Simulation summary

Task: estimate the r²SCAN + a wind-force scattering model result for the hop of a single Al impurity into an adjacent Ta vacancy in cubic Ta (No. 229) (jump distance 2.86 Å, fractional displacement (0.5, 0.5, 0.5)) (remark: this method missed its lab check; its sign is often wrong in transition metals).
Answer: electron-wind coefficient K, the wind's effective charge times the resistivity (negative if pushed along the electron flow) (current along the jump) 71 μΩ cm

Q: What does r²SCAN ΔSCF on r²SCAN+rVV10 geometries give for an F atom (in C5HF6O2; bonded to C; one of 6 alike) of reacted hexafluoroacetylacetone (enol) (split into C5HF6O2 (on Ga) and H (on O)) on amorphous InGaZnO4 with 6.9 OH groups/nm² (adsorption density 0.86 nm⁻²) (remark: its lab check passed, but had no case like this; one small patch, and a learned potential made the glass; the surface is metastable, as it has a lower form; other products may be lower)?
A: The core-level F 1s binding energy (from the vacuum level of the adsorbate-free surface, calibrated to one measured line) is 693.47 eV.

Task: estimate the LAK on r²SCAN geometries result for an O atom (bonded to 2 Ga and 1 Zn; 2.88 Å from the defect) at an O vacancy (charge 0; the missing O was bonded to 2 Ga and 1 Zn; nearest metals Zn at 1.6 Å, Ga at 1.6 Å, Ga at 1.6 Å, Ga at 3.1 Å and Ga at 3.3 Å) in amorphous 1:2:1 indium-gallium-zinc oxide (remark: such values missed their lab check; a learned potential made the glass).
Answer: quadrupole coupling C_Q of ¹⁷O 4.88 MHz

Q: What does DD-RSH-CAM give for the Fe_i defect in c-BP?
A: The distance from the Fe atom to its nearest neighbour, B (charge +2) is 2.06 Å, the distance from the Fe atom to its nearest neighbour, B (charge +1) is 2.03 Å and the distance from the Fe atom to its nearest neighbour, B (charge 0) is 2.02 Å.

Task: estimate the ωB97X-D3(BJ) result for the transition state for the gas-phase protolysis reaction HfCl4 + HI → HfCl3I + HCl (reaction path with 2S+1 = 1).
Answer: magnitude of the imaginary frequency 422 cm-1 and total Hirshfeld charge on the first reactant's atoms -0.05 e

Q: What does r²SCAN-D4//ωB97X-D3(BJ) give for the gas-phase dissociative electron attachment e⁻ + Ir(iPr-amd)(CO) → Ir(CO)⁻ + iPr-amd (iPr-amd: N,N'-diisopropylacetamidinato) (remark: not checked against measurements)?
A: The thermochemical threshold energy at 0 K is 2.37 eV.

Task: estimate the r²SCAN with a full core hole result for an O atom (neighbours Zn at 2.01 Å (which has 4 O), In at 2.07 Å (4 O), In at 2.20 Å (6 O); 2.69 Å from the defect) at an O vacancy (charge +2; the missing O was bonded to 2 In and 2 Zn; nearest metals Zn at 2.1 Å, In at 2.3 Å, In at 2.5 Å, Zn at 3.0 Å and Zn at 3.1 Å) in amorphous In-Zn-O with In:Zn = 1:1 (1 eV smearing, energy calibration from the experimental ZnO peak position) (remark: not checked against measurements; a learned potential made the glass).
Answer: peak cross-section of the O K-edge absorption (1st of 4 peaks) 0.92 Mb, peak cross-section of the O K-edge absorption (2nd of 4 peaks) 0.77 Mb, peak cross-section of the O K-edge absorption (3rd of 4 peaks) 0.76 Mb and peak cross-section of the O K-edge absorption (4th of 4 peaks) 0.37 Mb

Task: estimate the ωB97M-V/SMD//B3LYP-D4 result for Si–C bond cleavage in the SiC or SiCO cluster model Si(OH)3-C(SiH3)3 by OH⁻ in aqueous solution (3 additional explicit H₂O, etchant at 1 mol L⁻¹, associative reaction path) (remark: this method missed its lab check; the change with temperature is unreliable).
Answer: Gibbs energy barrier at 80 °C (largest rise from the reactants or any minimum reached first) 63.4 kJ/mol and log10 of the Eyring rate per bond in s⁻¹ (80 °C, 1 mol/L of etchant) 3.5

Task: estimate the r²SCAN+rVV10 result for Hf0.5Zr0.5O2, tetragonal, S.G. P42/nmc (in-plane lattice fixed to the polar phase's (101) plane at +2% biaxial strain, most stable orientation of this phase, one Hf16Zr16O64 special quasirandom structure) (remark: the tetragonal cell is distorted, and is tetragonal only on average).
Answer: effective coordination number of Hf 6.3, mean bond length of Hf 2.122 Å, effective coordination number of Zr 6.6, mean bond length of Zr 2.151 Å, effective coordination number of O 3.3 and mean bond length of O 2.140 Å

Q: What does r²SCAN with a full core hole give for an O atom (neighbours Ga at 1.82 Å (which has 4 O), Ga at 1.86 Å (5 O), In at 2.25 Å (6 O)) in amorphous 1:3:2 indium-gallium-zinc oxide (defect-free, melt-quenched sample 1, broadened by 1 eV, energy scale aligned to the experimental peak of ZnO) (remark: not checked against measurements; a learned potential made the glass)?
A: The peak cross-section of the O K-edge absorption (1st of 5 peaks) is 1.01 Mb, the peak cross-section of the O K-edge absorption (2nd of 5 peaks) is 1.08 Mb, the peak cross-section of the O K-edge absorption (3rd of 5 peaks) is 0.84 Mb, the peak cross-section of the O K-edge absorption (4th of 5 peaks) is 0.59 Mb and the peak cross-section of the O K-edge absorption (5th of 5 peaks) is 0.36 Mb.

Task: estimate the scalar-relativistic ωB97M-V result for an isolated neutral As–Pd atom pair (lowest-energy electronic solution found, vs. two non-interacting atoms) (remark: not checked against measurements).
Answer: interaction energy (2.2 Å apart) -1.493 eV

Task: estimate the ωB97M-V//r²SCAN+rVV10 result for the reaction AlH3* → Al vacancy + AlH3(g) at a top Al atom (originally bonded to 5 F) on amorphous AlF3 (1.39 nm² cell) (remark: not checked against measurements; a state may be metastable; one site of one small amorphous model).
Answer: desorption energy of the etch product 3.10 eV

Q: What does DFT (LDA) give for perovskite-structured BaTiO3 (coherently strained (001) film, biaxial ε_∥ = -1%, P4mm symmetry) (remark: not checked against measurements; functionals give different space groups)?
A: The strain energy relative to the stress-free cell is 6.0 meV per formula unit and the mean in-plane stress (positive if tensile) is -1.9 GPa.

Task: estimate the PBEsol ΔSCF on r²SCAN+rVV10 geometries result for a C atom (bonded to 3 C and Ru; one of 2 alike) of intact adsorbed Ru(EtCp)2 on bare monoclinic ZrO2(-111) (coverage 0.75 per nm²) (remark: not checked against measurements).
Answer: core-level C 1s binding-energy shift (relative to C bonded to 3 C and Ru in gaseous Ru(EtCp)2) 0.10 eV

Task: estimate the RPBE//rev-vdW-DF2 result for scission of surface-bound CHCC(O)CHC into surface-bound CCHCO and CHC on Ir(211).
Answer: activation barrier from the adsorbed reactant 1.31 eV

Task: estimate the r²SCAN ΔSCF on HSE06 geometries result for an O atom (bonded to 2 Si at 1.61 to 1.63 Å with an angle of 167°; 1.6 Å from the defect's centre; 0.4 Å into the amorphous SiO2 from the interface) at a Si dangling bond (backed by one Ge, one O and one Si) (charge 0; spin moment 1 μB; 0.7 Å into the Si0.5Ge0.5 from the interface) in a stack of SiO2/Si0.5Ge0.5(001) strained to Si (remark: atoms' shifts narrowly missed their lab check; one small model of the interface; the alloy is an ordered stand-in; the mean of any spin-split line).
Answer: core-level O 1s binding-energy shift (relative to the same atom without the defect) -0.05 eV

Q: What does PBEsol (partly with r²SCAN force constants) + T-matrix give for zinc on the boron site in BN (F-43m) (net charge: +1, number of unpaired electrons: 2) (remark: not checked against measurements; the defect's scattering is probably a little low; a weak resonance can come from the cell's size; leaves out scattering by the defect's spin or reorientation; rough, as its spin state depends on the k-points)?
A: The resonant phonon-scattering frequency is 6.3 THz.

Q: What does r²SCAN+rVV10//rev-vdW-DF2 give for the cyclo-C(CH3)CH2CHCHCHCH adsorption structure on Mo(110) (remark: the same calculation in rev-vdW-DF2 missed its lab check)?
A: The formation energy (against CH4(g) and H2(g)) is 5.15 eV.

Q: What does RPBE-D3//r²SCAN+rVV10 give for EtSH adsorbed on β-Si3N4(0001) with 6.0 NH2 and 6.0 NH per nm² (adsorbed as the whole molecule, 0.67 per square nanometre) (remark: not checked against measurements)?
A: The adsorption energy (negative if bound) is -0.43 eV.

Task: estimate the PBEsol on r²SCAN geometries result for interstitial Li in amorphous Zr2Al2O7 (ground-state site in each structural model, averaged over models) (remark: not checked against measurements; a learned potential made the glass; charge or spin leaves the guest in some cells).
Answer: transition level above valence band (+1/0) 3.27 eV

Q: What does LC-ωPBE-D3(BJ)/SMD//B3LYP-D4 give for the wet-etch step in which aqueous F⁻ breaks the Ge-Si bond of the SiGe cluster model GeH(GeH3)2-SiH3 (3 extra explicit H2O, [etchant] = 1 M, direct route, no adduct) (remark: this method missed its lab check)?
A: The Gibbs energy of the reactant complex relative to the separated reactants (25 °C) is 31.8 kJ/mol, the Gibbs energy of the first intermediate relative to the separated reactants (with the bond broken and a new group on the center, 25 °C) is 185.9 kJ/mol, the Gibbs energy of the second intermediate relative to the separated reactants (with the bond broken and a new group on the center, 25 °C) is 187.9 kJ/mol, the Gibbs energy of the third transition state relative to the separated reactants (H transfer, 25 °C) is 190.7 kJ/mol and the Gibbs energy of the product complex relative to the separated reactants (25 °C) is 72.6 kJ/mol.

Q: What does hybrid DFT (HSE06) give for Ge on Ga's site next to a vacancy of Ga in beta-Ga2O3 (C2/m) (charge 0, spin 1, on the Ga site with 4 O at a mean 1.84 Å and the Ga site with 4 O at a mean 1.84 Å, about C2h symmetry, nucleus: Ga with 4 O at 1.83 to 1.86 Å, 4.28 Å from the atom with the most spin, mean of 2 alike) (remark: the isotropic part lacks core polarization)?
A: The isotropic ⁶⁹Ga hyperfine coupling a is -1.99 MHz and the axial ⁶⁹Ga hyperfine coupling b (A∥ = a + 2b) is 0.16 MHz.

Q: What does scalar-relativistic Hartree-Fock give for an isolated neutral Ca–Zr atom pair (lowest-energy state found, zero impact parameter, as a function of c.m. collision energy) (remark: not checked against measurements)?
A: The distance of closest approach (at 1000 eV) is 0.565 Å and the distance of closest approach (at 3000 eV) is 0.3867 Å.

Task: estimate the transition-state theory on r²SCAN+rVV10 result for the reaction [C2H3O2]* + MoCl5 → Cl* + [C2H3O2]MoCl4* at a full inhibitor layer of acetic acid (bound by AcOH + OH* → C2H3O2* + H2O; 5.7 per nm²) on wurtzite-type CoO(0001) surface with a bridging OH coverage of 5.7 nm⁻² (model of the native oxide of Co) (1.40 nm² supercell, gas pressure 10 Pa) (remark: not checked against measurements; from a constrained structure, not a true saddle; its electronic state is in doubt; other bonds change too; with estimated vibrations).
Answer: log10 of the reverse rate constant in s⁻¹ (400 °C) 9.6

Task: estimate the scalar-relativistic r²SCAN result for an isolated neutral Zn–Cd atom pair (lowest-energy state found, separate α and β spatial orbitals).
Answer: net number of unpaired spins (1.4 Å apart) 2, net number of unpaired spins (1.5 Å apart) 0.00, net number of unpaired spins (1.6 Å apart) 0.00, net number of unpaired spins (1.8 Å apart) 0.00, net number of unpaired spins (2 Å apart) 0.00 and net number of unpaired spins (2.2 Å apart) 0.00

Task: estimate the r²SCAN+rVV10 result for the CO2 adsorption complex on clean Cu(111) (adsorbed as the whole molecule, 1.14 per square nanometre).
Answer: net Bader charge on the adsorbate -0.05 e and work function change on adsorption -0.13 eV

Task: estimate the PBEsol ΔSCF on r²SCAN+rVV10 geometries result for a Si atom (bonded to O and 3 C) of intact adsorbed SiMe3(OH) on bare RuAl(110) (coverage 1.00 per nm²) (remark: not checked against measurements; the hole is probably overscreened in this small cell).
Answer: core-level Si 2p3/2 binding-energy shift (relative to Si bonded to O and 3 C in gaseous SiMe3(OH), after adding the adsorbate-free surface's work function) -0.31 eV

Task: estimate the r²SCAN on r²SCAN+rVV10 geometries result for an F atom (bonded to Si of the surface; one of 2 alike) of reacted SF6 (split into F4S (with no bond to the surface) and 2 × F (on Si)) on Si(100)-(2×1), with one OH and one H on each dimer, and every OH on the same side of the row (coverage 0.85 per nm²) (remark: other products may be lower).
Answer: Bader charge of F (ground state) -0.85 e, Bader charge of F (with the core hole, counting its charge) -0.05 e and adsorbate's gain of Bader electrons with the core hole (which overstates the charge transfer) 0.20

Q: What does B2GP-PLYP-D3(BJ)//ωB97X-D3(BJ) give for the gas-phase dissociative electron attachment e⁻ + Ta(NtBu)F3 → TaF3 + NtBu⁻ (remark: not checked against measurements)?
A: The thermochemical threshold energy at 0 K is 5.91 eV.

Q: What does transition-state theory on HSE06-D3(BJ)//r²SCAN+rVV10 give for the reaction SiH3CH3(g) → SiH2CH3* + H* (dissociative adsorption) at the two atoms of one dimer (bare Ge and bare Ge) on clean (2×1)-reconstructed Si0.75Ge0.25(001) under −1.0% epitaxial strain, matched to Si (2.36 nm² surface cell) (remark: r2SCAN+rVV10 missed its lab check on barriers; one random arrangement of the alloy)?
A: The log10 of the rate constant of crossing the barrier in s⁻¹ (from the adsorbed state, 800 °C) is 9.2 and the log10 of the rate constant of crossing the barrier in s⁻¹ (from the adsorbed state, 1000 °C) is 9.7.

Task: estimate the r²SCAN+rVV10//rev-vdW-DF2 result for the elementary step CH2NH* + * → CH2N* + H* on NiSi2(111) with Si termination (remark: the same calculation in rev-vdW-DF2 missed its lab check).
Answer: activation barrier from the adsorbed reactant 1.10 eV and energy of the transition state relative to the gas-phase reactant -0.47 eV

Task: estimate the DFT (r2SCAN) result for an O atom (bonded to 1 In, 1 Ga and 1 Zn; 3.48 Å from the defect) at an O vacancy holding one H (charge -1; as H on metal; the missing O was bonded to 2 In and 1 Ga; nearest metals In at 1.9 Å, In at 2.1 Å, Ga at 2.9 Å, In at 3.1 Å and Ga at 3.2 Å) in amorphous 4:2:3 indium-gallium-zinc oxide (remark: not checked against measurements; a learned potential made the glass; it may ionize in a larger cell; metals trap two of the electrons, and in HSE06 such forms are almost never as stable as charge +1; includes a lasting rearrangement of the glass; without the cell's charged background, about 0.2 eV higher per unit of positive charge; with the core hole its sign may differ).
Answer: initial-state O 1s binding-energy shift (relative to its element's mean in the defect-free film) -0.19 eV and initial-state O 1s binding-energy shift (relative to the same atom without the defect) 0.10 eV